| Compound | System | Theory | Remark | Result |
|---|---|---|---|---|
| amorphous SiO2 with 4.1 Si-CH3 per nm² | C atom (in a molecule with no bond to the surface; bonded to O and 2 C; one of 2 alike) of intact adsorbed hexafluoroacetylacetone (enol), coverage 0.69 per nm² | HSE06 ΔSCF on r2SCAN+rVV10 geometries | not checked against measurements; one small patch, and a learned potential made the glass; at best metastable, as a reacted form is lower | core-level C 1s binding-energy shift (relative to C bonded to O and 2 C in gaseous Hhfac, a mean over 2 such atoms) -1.25 eV |
| bare monoclinic HfO2(-111) | C atom (bonded to 3 C and Pt) of intact adsorbed Pt(MeCp)Me3, coverage 0.76 per nm² | PBEsol ΔSCF on r2SCAN+rVV10 geometries | not checked against measurements | core-level C 1s binding-energy shift (relative to C bonded to 3 C and Pt in gaseous Pt(MeCp)Me3) -0.09 eV |
| 1 ML H(fcc)/Ru(0001) | C atom (in C8H22N2Si; bonded to N and 3 C; C-N 1.48 Å, C-C 1.53 Å) of reacted SiH2(NHtBu)2 (turned into C8H23N2Si (with H from the slab, on Ru)), coverage 0.63 per nm² | r2SCAN ΔSCF on r2SCAN+rVV10 geometries | not checked against measurements; other products may be lower; the hole is probably overscreened in this small cell; a charge-transfer final state, so the main line may lie higher | core-level C 1s binding-energy shift (relative to C bonded to N and 3 C in gaseous SiH2(NHtBu)2, after adding the adsorbate-free surface's work function) 0.22 eV; final-state (screening) part of the C 1s shift (relative to C bonded to N and 3 C in gaseous SiH2(NHtBu)2, after adding the adsorbate-free surface's work function) -1.43 eV |
| bare β-Si3N4(0001) | C atom (in CHF; bonded to H and F, and to N of the surface) of reacted CHF3 (split into CHF (on N) and 2 × F (on Si)), coverage 0.67 per nm² | PBEsol ΔSCF on r2SCAN+rVV10 geometries | not checked against measurements; the surface is metastable, as it has a lower form; other products may be lower; less sure, as electrons probably drifted into a level that the hole pulls down | ΔBE(C 1s) vs. C bonded to H and 3 F in CHF3(g) -5.00 eV |
| clean α-Al2O3(0001) surface | C atom (bonded to H and C, and to Al of the surface) of intact adsorbed C2H2, coverage 0.73 per nm² | HSE06 ΔSCF on r2SCAN+rVV10 geometries | not checked against measurements | C 1s XPS chemical shift vs. C bonded to both H and C in the free C2H2 molecule -3.40 eV |